Computed values

According to B2GP-PLYP-D3(BJ)//ωB97X-D3(BJ), gas-phase negative ion formation via e⁻ + RuCl2(NH2) → RuCl(NH2)⁻ + Cl (remark: not checked against measurements) has a thermochemical threshold energy at 0 K of 1.26 eV.

At the r2SCAN with HSE06 band edges level, Sc_Ti in rutile titania (remark: a charge may not be stable; a further charge may be stable; this method missed its lab check) shows a highest stable charge of 1 e and a lowest stable charge of -1 e.

According to r2SCAN, the Σ5 (210)[001] symmetric tilt grain boundary in bcc Fe (remark: not checked against measurements; r2SCAN probably overstates its magnetism) has a work of separation to the crystal's plain, relaxed faces of 3.62 J/m².

According to PBE0-D3(BJ)//ωB97X-D3(BJ), the gas-phase reaction e + PH2I → PHI + H⁺ + 2e (remark: not checked against measurements) has a thermochemical threshold energy at 0 K of 16.76 eV.

At the PBEsol level, the bcc Mo(110) / Al-terminated θ-CuAl2(110) junction (stacking from bottom to top, 11:4 coincidence cell, strain ≤ 2.6%, close-packed rows rotated by 13° from one crystal to the next) (remark: the same calculation in r2SCAN missed its lab check; an idealized interface; a lower structure may exist) shows a work of adhesion (between the lower Mo and the upper CuAl2) of 3.50 J/m².

According to r2SCAN, interstitial Ni in MoSi2 (I4/mmm) has a Bader charge of Ni of -2.28 e, a magnetic moment of Ni of 0.0 μB, a relaxation volume of 16.0 Å³, a shortest Ni-Si distance of 2.05 Å and a shortest Ni-Mo distance of 2.59 Å.

At the r2SCAN+rVV10 level, W_6 cluster on the clean TaC(100) surface (lowest-energy structure found, unreacted with the surface) (remark: this method missed its lab check; a larger cell may hold a lower, longer shape; the program warned about an electronic state) shows an energy to detach one atom as an isolated adatom of 2.38 eV.

According to B3LYP-D4/C-PCM, the first intermediate in the aqueous cleavage of the Si-N bond of Si(NHSiH3)2(NH2)-NH2 (a cluster model of silicon nitride) by HF with H3O⁺ (3 further explicit waters, etchant at 1 mol/L, its parts already together, associative path; at this point: adduct) has a Si-N distance (bond to the leaving group) of 1.996 Å, a Si-F distance (new bond) of 1.748 Å and an angle between the new bond and the bond to the leaving group of 178 degrees.

At the ωB97M-V/SMD//B3LYP-D4 level, aqueous-phase Al–O bond breaking by the H2PO4⁻ anion in aluminum silicate modeled by the Al(OH)2(H2O)-OSi(OH)3 cluster (pathway with the entering group first bound to the metal, at 1 M etchant with 3 more explicit waters) (remark: this method missed its lab check; in ωB97M-V/SMD it lies below a neighboring minimum, so is no barrier from that side; includes the metal's uptake of water; the metal may hold too few waters; forms with a further bridge, which can be much lower, were left out) shows a Gibbs energy of the second transition state relative to the separated reactants (H transfer, 25 °C) of -26.1 kJ/mol.

According to LAK on r2SCAN geometries, a Zn atom (neighbours O at 1.93, 1.94, 2.00 and 2.29 Å; nearest metal Zn at 2.91 Å; 1.99 Å from the defect) at an O vacancy (charge +1; the missing O was bonded to 1 Ga and 3 Zn; nearest metals Ga at 1.6 Å, Zn at 2.0 Å, Zn at 2.2 Å, Zn at 2.3 Å and Zn at 3.2 Å) in a-Ga-Zn-O (cation ratio Ga:Zn = 1:2) (remark: not checked against measurements; a learned potential made the glass; the isotropic part lacks core polarization; this form is never the stable one in HSE06) has an isotropic ⁶⁷Zn hyperfine coupling of 16.6 MHz, a principal ⁶⁷Zn hyperfine value (smallest in size) of 12.3 MHz, a principal ⁶⁷Zn hyperfine value (middle in size) of 13.8 MHz and a principal ⁶⁷Zn hyperfine value (largest in size) of 23.8 MHz.

At the r2SCAN level, wurtzite BN, 180° domain wall, (21-30) wall plane (kinked IDB*, kink spacing 2½ cells, migrating by kink motion, +2% biaxial strain perpendicular to the polar axis) (remark: not checked against measurements) shows a wall energy of 833.8 mJ/m², a barrier for the whole wall to move one step of 614.4 mJ/m² and a change in polarization across the wall of 413.5 μC/cm².

At the r2SCAN+rVV10 level, WCl6(ads) on clean Rh(111) (molecular adsorption, coverage 1.01 nm⁻²) (remark: this method missed its lab check; at best metastable, as a reacted form is lower in r2SCAN+rVV10) shows an adsorption energy (negative if bound) of -3.49 eV.

According to r2SCAN+rVV10, W4 adsorbed on the fluorinated α-Al2O3(0001) surface with 15.3 bridging F atoms per nm² (most stable structure that is 3D or stands on the surface) has a shortest W-W distance within the cluster of 2.31 Å, a shortest distance to a surface F atom of 2.49 Å, a net Bader charge on the cluster of 0.10 e, a net Hirshfeld spin moment on the cluster of 0.0 μB and an adhesion energy against the free cluster frozen in this shape (positive if bound) of 0.64 eV.

At the RPBE level, diffusion of the Si self-interstitial along the coincidence interface of B20 CoSi(001) with Ti-terminated TiN(111) (commensurate 6:15 interface supercell, rotated 0°, TiN strained 1.5%/-2.4%) (remark: the same calculation in r2SCAN missed its lab check; an idealized interface; not relaxed in its magnetic state; the interface was relaxed in a higher electronic state) shows a migration barrier (along [100]) of 1.64 eV and a migration barrier (along [010]) of 1.64 eV.

At the HISS + one-dimensional multiphonon theory with HSE06 coupling level, interstitial O in β-Si3N4 (P63/m) (net spin 1 μB at charge +1 and 0 μB at charge 0, in a metastable form at charge 0) (remark: from an extrapolated curve; such values missed their lab check badly, and real capture can be far faster) shows a direct multiphonon capture cross-section at 300 K (hole capture at charge 0) of 1e-14 cm².

According to DD-PBE0, substitutional N at the O site in a-InGaZnO with In:Ga:Zn = 1:1:4 (O site originally coordinated by four Zn atoms at 1.99, 2.03, 2.04 and 2.09 Å) (remark: a learned potential made the glass; not checked against measurements, and a related check on crystals missed; one site in one model) has a reaction energy of filling the O vacancy (negative if favourable) (from ½N2, charge 0 when empty and -1 when filled, Fermi level at the conduction band minimum) of -0.67 eV and a reaction energy of filling the O vacancy (negative if favourable) (from ½N2, charge +2 when empty and -1 when filled, Fermi level at the conduction band minimum) of -1.70 eV.

At the HSE06-D3(BJ)//r2SCAN+rVV10 level, the reaction O-H* + Si2Cl6 → O-Si(SiCl3)Cl2* + HCl (first ligand exchange; SiCl3 = trichlorosilyl) on amorphous InGaZnO4 with 6.9 OH groups per square nanometer (A = 1.16 nm² per surface cell) (remark: not checked against measurements; one patch of a glass that a learned potential made) shows a reaction energy (from the separated reactants to the separated products) of -1.02 eV, a reaction energy (from the separated reactants to the separated products, at the best site found) of -1.19 eV, a reaction energy (from the separated reactants to the adsorbed products, before desorption) of -1.45 eV and a desorption energy of the gaseous product of 0.44 eV.

At the binary-encounter-Bethe (BEB) theory on Hartree-Fock orbitals with an ωB97M-V threshold level, gaseous MoO2F2 (name: difluorodioxomolybdenum) (remark: not checked against measurements; Hartree-Fock's electronic state may differ from DFT's) shows a peak total electron-impact ionization cross section of 7.53 Å² and an electron energy at the peak of the ionization cross section of 114 eV.

At the scalar-relativistic r2SCAN level, a free pair of neutral aluminum and scandium atoms (lowest electronic state found, unrestricted calculation) shows a net number of unpaired spins (0.15 Å apart) of 2, a net number of unpaired spins (0.2 Å apart) of 2, a net number of unpaired spins (0.25 Å apart) of 2, a net number of unpaired spins (0.3 Å apart) of 2, a net number of unpaired spins (0.35 Å apart) of 0.00 and a net number of unpaired spins (0.4 Å apart) of 0.00.

According to rev-vdW-DF2, the reaction Co(iPr-amd)* + H* → Co* + HiPr-amd* on Si-terminated CoSi2(111) (HiPr-amd: N,N'-diisopropylacetamidine, iPr-amd: N,N'-diisopropylacetamidinate) (remark: the saddle is only one stage's, and another may be higher; DFT didn't follow the whole path) has a Co-N distance in the transition state (breaking bond) of 2.01 Å, a N-H distance in the transition state (forming bond) of 1.40 Å, a magnitude of the transition state's imaginary frequency (rigid slab) of 988 cm-1, a net Bader charge on the adsorbate in the transition state of -0.58 e and a zero-point correction to the forward barrier of -0.03 eV.

According to ωB97M-V//ωB97X-D3(BJ), the gas-phase dissociation ZnMe(OPh)⁻ → Zn(OPh)⁻ + CH3 (remark: not checked against measurements) has a dissociation energy at 0 K of 1.22 eV.

According to B2GP-PLYP-D3(BJ)//ωB97X-D3(BJ), the gas-phase dissociative electron attachment e⁻ + YCl2(SH) → YCl2⁻ + SH (remark: not checked against measurements) has a thermochemical threshold energy at 0 K of 2.45 eV.

At the rev-vdW-DF2//r2SCAN+rVV10 level, the reaction HfI* + 3 Cl* → Hf vacancy + HfCl3I(g) at a top Hf atom (originally bonded to 4 O and 3 Cl) on Cl-covered monoclinic HfO2(-111), 9.2 Cl atoms/nm² (surface area of 1.31 nm² per cell) (remark: not checked against measurements; includes the strain of a crowded layer; may include a rearrangement of the surface) shows a desorption energy of the etch product of 1.15 eV.

According to PBEsol, Cu_Al in alpha-aluminum (remark: this method missed its lab check) has a change in formation energy at a hydrostatic volume change of -1.5% of -52 meV, a change in formation energy at a hydrostatic volume change of +1.5% of 50 meV, a change in formation energy at -2% biaxial strain in the (111) plane of -75 meV, a change in formation energy at +2% biaxial strain in the (111) plane of 72 meV, a change in formation energy at -1% strain under uniaxial stress along [100] of -7 meV and a change in formation energy at +1% strain under uniaxial stress along [100] of 13 meV.

According to harmonic transition-state theory on RPBE//rev-vdW-DF2, the reaction Rh(Cp)* → Rh* + (Cp)* on Si-terminated MnP-type RhSi(011) (axes b < a < c) (remark: DFT didn't follow the whole path) has a log10 of the forward rate constant in s⁻¹ (200 °C) of -9.4, a log10 of the forward rate constant in s⁻¹ (300 °C) of -5.6, a log10 of the forward rate constant in s⁻¹ (400 °C) of -3.0 and a log10 of the backward rate constant in s⁻¹ (300 °C, per site at unit coverages) of 8.4.

According to HSE06 on r2SCAN geometries, an In atom (neighbours O at 2.09, 2.14, 2.18, 2.28 and 2.42 Å; nearest metal In at 3.13 Å; 2.01 Å from the defect) at an O vacancy (charge +1; the missing O was bonded to 2 In and 1 Ga; nearest metals Ga at 1.7 Å, In at 2.0 Å, In at 2.3 Å, Ga at 3.4 Å and Ga at 3.4 Å) in amorphous In-Ga oxide (In:Ga = 1:2) (remark: not checked against measurements; a learned potential made the glass; this method's Ga and In couplings were 30 to 70% too small in two measured radicals; the isotropic part lacks core polarization; this form is never the stable one in HSE06) has an isotropic ¹¹⁵In hyperfine coupling of 1361 MHz, a principal ¹¹⁵In hyperfine value (smallest in size) of 1321 MHz, a principal ¹¹⁵In hyperfine value (middle in size) of 1323 MHz and a principal ¹¹⁵In hyperfine value (largest in size) of 1439 MHz.

At the ωB97M-V//r2SCAN+rVV10 level, the reaction Al* + 3 F* → Al vacancy + AlF3(g) at a top Al atom (originally bonded to 4 F and 2 O) on amorphous AlOF (in a rebuilt form of the surface, 1.39 nm² cell) (remark: not checked against measurements; one site of one small amorphous model) shows a desorption energy of the etch product of 5.40 eV.

At the r2SCAN+rVV10 on rescaled rev-vdW-DF2 geometries level, the NiSi(111) slab with one As atom substituted at the Ni site 0.5 Å below its Ni/Si-terminated surface (lattice parameters b < a < c, As moves off the lattice site on relaxation) (remark: the same calculation in rev-vdW-DF2 missed its lab check on pure metals) shows a substitution energy (As taken from gaseous AsH3 minus 3/2 H2, Ni returned to ferromagnetic solid Ni) of 0.00 eV.

According to ωB97M-V//ωB97X-D3(BJ), the gas-phase ion-pair formation e⁻ + OH → O⁻ + H⁺ + e⁻ (remark: not checked against measurements) has a thermochemical threshold energy at 0 K of 16.37 eV.

At the HSE06//r2SCAN+rVV10 level, the reaction F(g) → F(surface) on bare buckled-dimer Ge(100), p(2×2) cell, following fluorine adsorption to 3.1 × 10¹⁴ cm⁻² (surface area of 1.28 nm² per cell) (remark: r2SCAN+rVV10 missed its lab check on metals) shows a mean reaction energy (from zero up to this coverage) of -4.45 eV.

According to PBEsol ΔSCF on r2SCAN+rVV10 geometries, an O atom (in CHO2; bonded to C, and to Ta of the surface; one of 2 alike) of reacted HCOOH (split into CHO2 (on Ta) and H (on N)) on bare cubic TaN(100), distorted (coverage 0.65 per nm²) (remark: not checked against measurements; the thin slab distorts; the surface is metastable, as it has a lower form; the slab is probably too thin, so it may be 0.4 eV off; other products may be lower) has a core-level O 1s binding-energy shift (relative to O bonded to C in gaseous HCOOH, after adding the adsorbate-free surface's work function) of -2.88 eV.

According to r2SCAN, an O atom (neighbours Ga at 1.87 Å (which has 3 O), Zn at 1.90 Å (3 O), In at 2.11 Å (5 O); 2.89 Å from the defect) at an O vacancy (charge +1; the missing O was bonded to 2 In, 1 Ga and 1 Zn; nearest metals Ga at 1.9 Å, In at 2.1 Å, Zn at 2.5 Å, In at 2.7 Å and Ga at 3.0 Å) in amorphous InGaZnO_x (In/Ga/Zn molar ratio 1/1/2) (remark: not checked against measurements; a learned potential made the glass; this form is never the stable one in HSE06) has an isotropic ¹⁷O hyperfine coupling of -51.4 MHz, a principal ¹⁷O hyperfine value (smallest in size) of -43.5 MHz, a principal ¹⁷O hyperfine value (middle in size) of -43.7 MHz and a principal ¹⁷O hyperfine value (largest in size) of -67.1 MHz.